Computed values

Calculations on the reconstructed clean β-Si3N4(0001) surface after replacement of 2.7 N atoms per nm² with 3 Br each (simulation cell with a 1.50 nm² cross-section parallel to the surface) with r2SCAN+rVV10 (remark: a rebuilt layer, which a real surface needn't reach) yield an average Bader atomic charge before the modification, for lifted surface Si bonded to 3 of the added Br of 3.05 e, a mean Bader charge of lifted surface Si bonded to 3 Br from the added atoms, after modification of 2.86 e, an average pre-modification Si–N bond distance over the unbroken backbonds of lifted surface Si coordinated to 3 added Br of 1.697 Å and an average post-modification Si–N bond distance over the unbroken backbonds of lifted surface Si coordinated to 3 added Br of 1.711 Å.
Calculations on hexagonal Co (space group P63/mmc, #194) (tensile loading in the [0001] direction, uniaxial stress state) with RPBE (remark: the same calculation in PBEsol missed its lab check; in PBEsol an instability sets in before the peak) yield an ideal tensile strength (ITS, first local maximum in true stress) of 32.4 GPa.
Calculations on a Ca–Si defect pair (Ca(Al)–Si(Al)) in alpha-Al2O3 (charge -2, C1 symmetry, local vibrational mode: the only one, mainly a stretch of O-Si) with HSE06 at r2SCAN's lattice (remark: its lab check passed, but had no case like this) yield a harmonic frequency of 941 cm^-1.
Calculations on Au on Ge's site in diamond-cubic Ge (space group Fd-3m) (at the measured lattice, charge 0, spin 1/2, about Cs symmetry, nucleus: Ge with 4 Ge at 2.45 to 2.49 Å, 4.55 Å from the atom with the most spin, mean of 2 alike) with DD-PBE0 on HSE06 geometries (remark: sensitive to the k-mesh) yield a N↑ − N↓ in the atom's Voronoi cell of 0.015 electrons.
Calculations on a surface Hf atom (bonded to 5 O, and to C of the adsorbate; 1.8 Å below the adsorbate-free surface's top heavy atom) beside intact adsorbed CH2 on hydroxylated m-HfO2(-111) with terminal and bridging OH coverages of 2.3 and 2.3 nm⁻² (adsorbed at a surface density of 0.76 × 10¹⁴ per cm²) with r2SCAN ΔSCF on r2SCAN+rVV10 geometries (remark: its lab check passed, but had no case like this; its calibration, in a metal, may not carry over; at best metastable, as a reacted form is lower; a bond of the surface opens; less sure for a transition metal in a compound) yield a Hf 4f7/2 core-level binding energy (CLBE, from the surface's pre-adsorption vacuum level, aligned to one measured peak) of 21.06 eV.
Calculations on the reaction Si2Cl6* → SiCl2SiCl3* + Cl* on Si-terminated TaSi2(10-12) precovered with 6.5 CH3 per nm² (1.53 nm² cell) with harmonic transition-state theory on RPBE//rev-vdW-DF2 (remark: the surface itself rearranges; the barrier may be too low, as DFT didn't follow the whole path; may be too fast, as any rise to the separated fragments isn't counted; the reactant is unbound in this method, so this means little) yield a log10(kf/s⁻¹) at 200 °C of 2.3, a log10(kf/s⁻¹) at 300 °C of 4.2 and a log10(kf/s⁻¹) at 400 °C of 5.6.
Calculations on the reaction Sn* + 4 F* + 3 CH3SH(g) → Sn vacancy + SnF(SCH3)3(g) + 3 HF(g) at a top Sn atom (originally bonded to 5 O and 1 F) on rutile SnO2(110) fluorinated to a coverage of 9.3 F atoms/nm² (simulation cell with a 1.29 nm² cross-section parallel to the surface) with ωB97M-V//r2SCAN+rVV10 (remark: r2SCAN+rVV10 missed its lab check on which materials etch; sensitive to the slab's thickness) yield an overall reaction energy, normalized per atom removed of 5.37 eV.
Calculations on SiH2Cl2 on the Si-terminated CoSi2(111) surface with a precoverage of 4.0 Cp per nm² (1.49 nm² of surface per periodic cell) with RPBE//rev-vdW-DF2 (remark: the same calculation in rev-vdW-DF2 missed its lab check on clean surfaces; the layer has a lower arrangement that the search missed; the clean surface's cell may differ in width) yield a change in E_ads with respect to the pristine surface (positive = less strongly bound) of 0.04 eV.